Computed values

At the transition-state theory on HSE06-D3(BJ)//r²SCAN+rVV10 level, the ligand transfer F* + Ga(CH3)3 → CH3* + GaF(CH3)2, which hands CH3 to a top Zn atom (originally bonded to 4 F and 1 O) on fluorinated wurtzite ZnO(10-10), with 11.9 F per nm² (1.34 nm² cell) (remark: r2SCAN+rVV10 missed its lab check on barriers; a higher saddle may lie on the way; a lower path may exist; the barrier may be largely the molecule's release from another site; the products lie above the transition state; the surface is metastable, as it has a lower form) shows a log10 of the unimolecular rate constant in s⁻¹ at 150 °C, adsorbed state to transition state of 9.1, a log10 of the unimolecular rate constant in s⁻¹ at 250 °C, adsorbed state to transition state of 9.7 and a log10 of the unimolecular rate constant in s⁻¹ at 350 °C, adsorbed state to transition state of 10.1.
At the r²SCAN+rVV10//rev-vdW-DF2 level, the elementary step BH2OCH(CH2N(CH3)2)(CH3)* → BHOCH(CH2N(CH3)2)(CH3)* + H* on the (111) surface of copper (remark: the same calculation in rev-vdW-DF2 missed its lab check) shows an activation energy from the adsorbed reactant of 0.28 eV and a saddle-point energy with respect to the gaseous reactant of -0.78 eV.
At the HSE06 hybrid DFT level, polar orthorhombic (Pca21) HfO2 with Cd on 9.38% of the cation sites and compensating vacancies on 4.69% of the O sites (stress-free, one quasi-random Hf29Cd3O61 cell) (remark: not checked against measurements) shows a unit-cell edge length a of 5.226 Å, a unit-cell parameter b of 5.060 Å and a lattice parameter c of 5.097 Å.
At the rev-vdW-DF2 level, Ru(CH2CHCH2)2(cod) adsorbed on Ru(0001) (cod: 1,5-cyclooctadiene) (remark: this method missed its lab check on binding energies) shows an adsorption free energy in the harmonic approximation at 200 °C and 10 Pa of -0.21 eV, an adsorption free energy in the harmonic approximation at 300 °C and 10 Pa of 0.06 eV and an adsorption free energy in the harmonic approximation at 400 °C and 10 Pa of 0.33 eV.